Relaxed structures from a DFT study of SiH3 adsorbed on Si-terminated Mo3Si(110) precovered with 8.9 Cl per nm²

They can include metastable forms and reference structures, such as a clean host or a free molecule. Learned potentials proposed many of the starting structures, and made any amorphous part.

A slab (Cl12H3Mo48Si25), relaxed in rev-vdW-DF2 with the first 32 atoms held:
88
Lattice="11.9807 0 0 -3.9936 11.2955 0 0 0 22.5" pbc="T T F"
Si 5.99 0 6
Si 9.984 1.412 6
Si 1.997 2.824 6
Si 5.99 4.236 6
Si -1.997 5.648 6
Si 1.997 7.06 6
Si 5.99 8.472 6
Si -1.997 9.884 6
Mo 0.499 0.706 6.865
Mo 3.494 0.706 6.865
Mo -0.499 3.53 6.865
Mo 8.486 3.53 6.865
Mo 4.493 6.354 6.865
Mo 7.488 6.354 6.865
Mo 0.499 9.178 6.865
Mo 3.494 9.178 6.865
Mo 7.987 0.706 7.729
Mo 5.99 2.118 7.729
Mo 3.994 3.53 7.729
Mo 1.997 4.942 7.729
Mo 0 6.354 7.729
Mo -1.997 7.766 7.729
Mo 7.987 9.178 7.729
Mo 5.99 10.589 7.729
Mo 1.498 2.118 8.594
Mo 10.483 2.118 8.594
Mo 6.489 4.942 8.594
Mo 9.485 4.942 8.594
Mo 2.496 7.766 8.594
Mo 5.491 7.766 8.594
Mo -1.498 10.589 8.594
Mo 1.498 10.589 8.594
Si 4.011 1.436 9.416
Si 8.027 2.803 9.411
Si 0.01 4.254 9.415
Si 3.965 5.649 9.423
Si 7.982 7.082 9.411
Si 0.004 8.453 9.424
Si 4.016 9.913 9.411
Si 7.968 11.281 9.472
Mo 6.579 0.798 10.33
Mo 5.457 3.491 10.303
Mo 2.539 3.577 10.328
Mo -1.472 6.429 10.328
Mo 1.436 6.277 10.42
Mo -2.534 9.14 10.393
Mo 6.52 9.24 10.434
Mo 9.487 0.607 10.471
Mo 0.03 10.624 11.036
Mo 2.015 0.725 11.121
Mo 0.043 2.131 11.123
Mo 10.013 3.574 11.095
Mo 7.978 4.953 11.095
Mo 5.978 6.339 11.104
Mo 3.989 7.774 11.085
Mo 2.013 9.201 11.072
Mo 4.453 2.082 12.022
Mo 7.604 2.404 12.008
Mo 3.626 5.02 12.021
Mo 8.342 7.644 12.024
Mo -0.446 7.932 12.004
Mo 0.304 4.693 12.137
Mo 4.288 10.354 12.153
Mo 7.701 10.584 12.211
Si 1.941 11.285 12.618
Si 2.088 7.108 12.728
Si 10.001 1.574 12.756
Si 2.06 2.773 12.81
Si 5.967 4.242 12.842
Si 9.904 5.669 12.765
Si 5.782 8.285 12.871
Si -1.65 10.094 12.851
Cl 8.323 8.968 14.052
Cl 11.206 0.663 14.343
Cl 8.566 2.387 14.323
Cl 3.209 5.897 14.314
Cl 0.78 7.974 14.281
Cl 5.32 1.07 14.36
Cl 0.208 4.726 14.46
Cl 4.075 10.478 14.502
Cl 9.276 5.79 14.769
Cl 2.233 2.43 14.87
Cl 6.075 4.435 14.936
Cl -1.206 10.456 14.879
Si 5.774 8.131 15.298
H 6.706 7.027 15.654
H 4.414 7.837 15.82
H 6.279 9.383 15.924

A slab (Cl12H3Mo48Si25), relaxed in rev-vdW-DF2 with the first 32 atoms held:
88
Lattice="11.9807 0 0 -3.9936 11.2955 0 0 0 22.5" pbc="T T F"
Si 5.99 0 6
Si 9.984 1.412 6
Si 1.997 2.824 6
Si 5.99 4.236 6
Si -1.997 5.648 6
Si 1.997 7.06 6
Si 5.99 8.472 6
Si -1.997 9.884 6
Mo 0.499 0.706 6.865
Mo 3.494 0.706 6.865
Mo -0.499 3.53 6.865
Mo 8.486 3.53 6.865
Mo 4.493 6.354 6.865
Mo 7.488 6.354 6.865
Mo 0.499 9.178 6.865
Mo 3.494 9.178 6.865
Mo 7.987 0.706 7.729
Mo 5.99 2.118 7.729
Mo 3.994 3.53 7.729
Mo 1.997 4.942 7.729
Mo 0 6.354 7.729
Mo -1.997 7.766 7.729
Mo 7.987 9.178 7.729
Mo 5.99 10.589 7.729
Mo 1.498 2.118 8.594
Mo 10.483 2.118 8.594
Mo 6.489 4.942 8.594
Mo 9.485 4.942 8.594
Mo 2.496 7.766 8.594
Mo 5.491 7.766 8.594
Mo -1.498 10.589 8.594
Mo 1.498 10.589 8.594
Si 7.963 2.797 9.414
Si 0.003 4.266 9.426
Si 3.992 5.627 9.418
Si 8.017 7.065 9.418
Si -0.005 8.448 9.409
Si 3.954 9.907 9.409
Si 7.969 11.274 9.419
Si 4.009 1.418 9.464
Mo 9.394 0.618 10.331
Mo -2.54 9.132 10.325
Mo 6.525 9.221 10.305
Mo 5.45 3.462 10.411
Mo 2.537 3.564 10.399
Mo 1.484 6.277 10.372
Mo -1.438 6.433 10.417
Mo 6.492 0.805 10.468
Mo -0.026 2.089 11.038
Mo 1.975 0.685 11.122
Mo 9.969 3.509 11.073
Mo 8.004 4.944 11.083
Mo 6.004 6.378 11.096
Mo 4.014 7.761 11.095
Mo 1.972 9.134 11.086
Mo -0.045 10.573 11.114
Mo 0.417 4.734 12.025
Mo 3.652 5.036 12.043
Mo 8.364 7.695 12.025
Mo 4.378 10.297 12.009
Mo 7.528 10.63 12.025
Mo -0.314 8.028 12.124
Mo 4.286 2.095 12.179
Mo 7.668 2.369 12.165
Si 10.03 1.429 12.616
Si 9.898 5.61 12.734
Si 1.988 11.12 12.743
Si 6.222 4.455 12.814
Si 2.085 7.037 12.775
Si 6.024 8.469 12.849
Si -2.06 9.927 12.813
Si 1.669 2.62 12.853
Cl 3.77 3.667 14.055
Cl 4.749 0.675 14.32
Cl -0.795 4.701 14.292
Cl 8.859 6.858 14.319
Cl 3.44 10.305 14.323
Cl 10.651 0.387 14.371
Cl 7.803 2.2 14.496
Cl -0.162 8.007 14.469
Cl 6.358 4.955 14.839
Cl 1.258 2.266 14.889
Cl 5.897 8.29 14.945
Cl -2.251 10.275 14.873
Si 2.521 6.745 15.11
H 3.907 6.214 15.225
H 1.57 5.714 15.615
H 2.415 8.014 15.88

A slab (Cl12H3Mo48Si25), relaxed in rev-vdW-DF2 with the first 32 atoms held:
88
Lattice="11.9807 0 0 -3.9936 11.2955 0 0 0 22.5" pbc="T T F"
Si 5.99 0 6
Si 9.984 1.412 6
Si 1.997 2.824 6
Si 5.99 4.236 6
Si -1.997 5.648 6
Si 1.997 7.06 6
Si 5.99 8.472 6
Si -1.997 9.884 6
Mo 0.499 0.706 6.865
Mo 3.494 0.706 6.865
Mo -0.499 3.53 6.865
Mo 8.486 3.53 6.865
Mo 4.493 6.354 6.865
Mo 7.488 6.354 6.865
Mo 0.499 9.178 6.865
Mo 3.494 9.178 6.865
Mo 7.987 0.706 7.729
Mo 5.99 2.118 7.729
Mo 3.994 3.53 7.729
Mo 1.997 4.942 7.729
Mo 0 6.354 7.729
Mo -1.997 7.766 7.729
Mo 7.987 9.178 7.729
Mo 5.99 10.589 7.729
Mo 1.498 2.118 8.594
Mo 10.483 2.118 8.594
Mo 6.489 4.942 8.594
Mo 9.485 4.942 8.594
Mo 2.496 7.766 8.594
Mo 5.491 7.766 8.594
Mo -1.498 10.589 8.594
Mo 1.498 10.589 8.594
Si 4.013 1.421 9.404
Si 7.976 2.824 9.415
Si -0.032 4.251 9.418
Si -0.009 8.437 9.42
Si 3.997 9.901 9.433
Si 7.979 11.279 9.41
Si 3.983 5.616 9.457
Si 8.003 7.073 9.452
Mo 9.439 0.638 10.331
Mo 6.568 0.787 10.339
Mo 1.435 6.244 10.342
Mo 5.412 3.452 10.355
Mo 2.538 3.591 10.363
Mo -2.54 9.11 10.363
Mo 6.521 9.214 10.387
Mo -1.489 6.459 10.458
Mo 1.999 0.722 11.075
Mo -0.005 2.1 11.1
Mo 9.962 3.477 11.104
Mo 7.989 4.958 11.085
Mo 5.974 6.376 11.12
Mo 3.969 7.738 11.07
Mo 1.984 9.178 11.101
Mo 0.011 10.598 11.065
Mo 4.325 1.895 12.046
Mo 0.372 4.644 12.033
Mo 7.627 10.698 12.011
Mo 7.696 2.335 12.142
Mo 4.388 10.429 12.129
Mo 3.533 4.97 12.197
Mo 8.304 7.795 12.164
Mo -0.349 8.045 12.164
Si 6.093 4.275 12.602
Si 1.984 7.12 12.604
Si 9.992 5.496 12.746
Si 2.096 11.274 12.682
Si 10.025 1.325 12.81
Si -1.845 10.07 12.782
Si 1.975 2.755 12.854
Si 5.621 8.305 12.958
Cl 7.495 9.291 14.032
Cl 4.965 0.789 14.348
Cl 4.857 4.128 14.333
Cl -0.585 4.683 14.343
Cl 8.716 6.35 14.29
Cl 2.436 6.128 14.407
Cl 7.717 2.709 14.487
Cl -0.259 7.931 14.505
Cl 10.642 1.363 14.817
Cl 5.401 7.276 14.807
Si 4.066 10.306 14.776
Cl -1.907 10.611 14.804
Cl 1.901 2.601 14.957
H 3.079 9.21 15.066
H 7.508 0.248 15.399
H 5.32 10.021 15.533

A slab (Cl12H3Mo48Si25), relaxed in rev-vdW-DF2 with the first 32 atoms held:
88
Lattice="11.9807 0 0 -3.9936 11.2955 0 0 0 22.5" pbc="T T F"
Si 5.99 0 6
Si 9.984 1.412 6
Si 1.997 2.824 6
Si 5.99 4.236 6
Si -1.997 5.648 6
Si 1.997 7.06 6
Si 5.99 8.472 6
Si -1.997 9.884 6
Mo 0.499 0.706 6.865
Mo 3.494 0.706 6.865
Mo -0.499 3.53 6.865
Mo 8.486 3.53 6.865
Mo 4.493 6.354 6.865
Mo 7.488 6.354 6.865
Mo 0.499 9.178 6.865
Mo 3.494 9.178 6.865
Mo 7.987 0.706 7.729
Mo 5.99 2.118 7.729
Mo 3.994 3.53 7.729
Mo 1.997 4.942 7.729
Mo 0 6.354 7.729
Mo -1.997 7.766 7.729
Mo 7.987 9.178 7.729
Mo 5.99 10.589 7.729
Mo 1.498 2.118 8.594
Mo 10.483 2.118 8.594
Mo 6.489 4.942 8.594
Mo 9.485 4.942 8.594
Mo 2.496 7.766 8.594
Mo 5.491 7.766 8.594
Mo -1.498 10.589 8.594
Mo 1.498 10.589 8.594
Si 4.002 1.413 9.439
Si 7.996 2.817 9.441
Si -0.016 4.254 9.428
Si 3.982 5.65 9.443
Si -0.018 8.434 9.417
Si 3.997 9.896 9.404
Si 7.982 11.292 9.449
Si 8.003 7.045 9.466
Mo 9.447 0.616 10.326
Mo 5.452 3.483 10.312
Mo 2.535 3.581 10.311
Mo -2.54 9.136 10.318
Mo 6.541 9.217 10.314
Mo 6.531 0.776 10.389
Mo 1.464 6.293 10.379
Mo -1.492 6.372 10.423
Mo 2.011 9.194 11.045
Mo 1.995 0.705 11.141
Mo 0.029 2.136 11.119
Mo 9.979 3.494 11.142
Mo 5.996 6.351 11.145
Mo 4.015 7.778 11.104
Mo -0.014 10.601 11.089
Mo 7.927 4.918 11.168
Mo 4.386 2.072 12.034
Mo 0.432 4.748 12.036
Mo 3.574 5.022 12.031
Mo -0.388 8.017 12.01
Mo 4.416 10.353 12.026
Mo 7.548 2.248 12.106
Mo 8.402 7.744 12.08
Mo 7.591 10.631 12.098
Si 9.993 1.335 12.657
Si 2.062 7.16 12.735
Si 2.028 2.831 12.838
Si 6.011 8.456 12.85
Si 1.946 11.2 12.75
Si 5.853 4.222 12.86
Si -1.991 9.916 12.85
Si -1.665 6.197 13.119
Cl 9.097 4.398 13.342
H 7.719 10.564 14.014
Cl 4.748 0.935 14.299
Cl 3.116 6.035 14.341
Cl 0.722 8.146 14.299
Cl 3.32 10.233 14.295
Cl 7.683 2.024 14.494
Cl -0.172 5.042 14.465
Si 10.78 0.407 14.609
Cl 8.886 7.132 14.581
Cl 1.968 2.613 14.94
Cl 6.073 4.717 14.885
Cl 5.778 8.149 14.925
Cl -1.753 10.225 14.932
H -0.27 1.28 15.367
H 5.82 10.972 15.46

A slab (Cl12Mo48Si24), relaxed in rev-vdW-DF2 with the first 32 atoms held:
84
Lattice="11.9807 0 0 -3.9936 11.2955 0 0 0 22.5" pbc="T T F"
Si 5.99 0 6
Si 9.984 1.412 6
Si 1.997 2.824 6
Si 5.99 4.236 6
Si -1.997 5.648 6
Si 1.997 7.06 6
Si 5.99 8.472 6
Si -1.997 9.884 6
Mo 0.499 0.706 6.865
Mo 3.494 0.706 6.865
Mo -0.499 3.53 6.865
Mo 8.486 3.53 6.865
Mo 4.493 6.354 6.865
Mo 7.488 6.354 6.865
Mo 0.499 9.178 6.865
Mo 3.494 9.178 6.865
Mo 7.987 0.706 7.729
Mo 5.99 2.118 7.729
Mo 3.994 3.53 7.729
Mo 1.997 4.942 7.729
Mo 0 6.354 7.729
Mo -1.997 7.766 7.729
Mo 7.987 9.178 7.729
Mo 5.99 10.589 7.729
Mo 1.498 2.118 8.594
Mo 10.483 2.118 8.594
Mo 6.489 4.942 8.594
Mo 9.485 4.942 8.594
Mo 2.496 7.766 8.594
Mo 5.491 7.766 8.594
Mo -1.498 10.589 8.594
Mo 1.498 10.589 8.594
Si 7.967 2.797 9.417
Si -0.002 4.24 9.415
Si 3.988 5.625 9.426
Si 8.011 7.065 9.429
Si -0.005 8.454 9.41
Si 3.965 9.906 9.408
Si 7.966 11.274 9.422
Si 4.003 1.421 9.476
Mo 9.398 0.613 10.334
Mo 1.466 6.262 10.311
Mo -2.54 9.134 10.322
Mo 6.528 9.211 10.315
Mo 5.447 3.468 10.391
Mo 2.532 3.582 10.418
Mo -1.452 6.421 10.383
Mo 6.491 0.831 10.467
Mo -0.021 2.082 11.044
Mo 1.983 0.673 11.133
Mo 9.97 3.505 11.085
Mo 7.999 4.937 11.098
Mo 5.996 6.363 11.103
Mo 4.002 7.757 11.125
Mo 1.986 9.162 11.058
Mo -0.029 10.588 11.121
Mo 0.423 4.74 12.013
Mo 8.386 7.69 12.039
Mo -0.363 7.993 12.015
Mo 4.379 10.3 12.01
Mo 7.564 10.614 12.041
Mo 3.604 5.106 12.093
Mo 4.307 2.212 12.228
Mo 7.686 2.361 12.186
Si 10.05 1.404 12.624
Si 9.94 5.605 12.739
Si 2.005 7.018 12.684
Si 1.989 11.156 12.747
Si 6.196 4.41 12.823
Si -2.026 9.874 12.842
Si 1.681 2.598 12.857
Si 6.035 8.449 12.851
Cl 3.661 3.802 14.122
Cl 4.793 0.797 14.325
Cl -0.692 4.698 14.308
Cl 3.385 10.272 14.32
Cl 10.679 0.314 14.367
Cl 8.985 6.852 14.361
Cl 0.736 7.761 14.363
Cl 7.869 2.196 14.52
Cl 6.355 4.947 14.836
Cl 1.286 2.12 14.868
Cl 5.811 8.211 14.93
Cl -1.895 10.061 14.935
